monoclinic Zr₂N₂O(010) surface (C2/m), t_film = 4.3 Å by HSE12s => E_vac − E_VBM 5.42 eV